Calculated properties

compound  case  theory  remark  decimal log of the ratio of uptake rates on TiN(100) and on SiO2 at 150 °C  decimal log of the ratio of uptake rates on TiN(100) and on SiO2 at 250 °C  decimal log of the ratio of uptake rates on TiN(100) and on SiO2 at 350 °C
bare TiN(100) vs. amorphous SiO2 (4.1 OH nm⁻²)  initial uptake of tetrakis(dimethylamido)molybdenum after the inhibitor acetylacetone (enol) (100 Pa; a layer with a one-molecule gap in each cell wherever it stays), precursor at 10 Pa  transition-state theory on r²SCAN+rVV10 (no better than guessing on published processes)  this method missed its lab check on sticking probabilities; first steps on ideal surfaces, not a film's selectivity; one patch of a glass that a learned potential made; the slab has a lower form; this approach missed its lab check on selectivity; uptake on SiO2 may be too high; uptake on TiN(100) is rough  -30.1  -26.4  -24.8